{"formula": "Ru_i in amorphous GeSe", "case": "cell average, taking the minimum-energy configuration from each cell", "xc": "DD-PBE0 on r²SCAN geometries", "remark": "not checked against measurements; a learned potential made the glass; a charge between them is left out, as it didn't stay on the guest", "charge-state transition level (2+/0) referenced to the VBM [eV]": 0.40}
{"formula": "amorphous InGaZnO₄ surface model (OH coverage = 6.9 nm⁻²)", "case": "band of the Si-Cl stretch of Cl bonded to Si (the lower in wavenumber of 2 such; one mode per cell) at the reacting site after the step O-Si(SiCl3)Cl2* + H2O → O-Si(SiCl3)Cl(OH)* + HCl (earlier: Si2Cl6 binds at O-H and loses Cl as HCl; SiCl3 = trichlorosilyl), lateral cell size 1.2 nm²", "xc": "PBEsol", "remark": "not checked against measurements; one small patch, and a learned potential made the glass; another conformer than in r2SCAN+rVV10; the product may have lower forms", "infrared intensity per cell for polarization perpendicular to the surface [km/mol]": 22}
{"formula": "CoSi", "sg": "P213", "case": "free-standing 1.35 nm diameter [110] nanowire, 84 atoms per repeat, as Co42Si42, 300 K, current along the wire, by projection on atomic spheres", "xc": "r2SCAN", "remark": "magnetic here, unlike the bulk, perhaps spuriously; very sensitive to the Fermi level", "G_undercoordinated/G_total (ballistic) [%]": 62.0}
{"formula": "the aqueous cleavage of the Si-C bond of Si(OH)3-CH3 (a cluster model of a low-k organosilicate) by F⁻", "case": "no further explicit waters, etchant at 1 mol/L, associative path", "xc": "B3LYP-D4/C-PCM", "remark": "this method missed its lab check; B3LYP-D4 and ωB97M-V disagree, so the saddle may be misplaced; with so few waters the barrier may be far off", "Gibbs energy change at 25 °C on going from the structure at the foot of the ωB97M-V barrier to the one at its top [kJ/mol]": 150.8}